Simulation summary

| Compound | Symmetry | Theory | Calculated band gap [eV] |
|---|---|---|---|
| B4 Os4 Th1 | P42/n | hybrid DFT (HSE06) | 0.00 |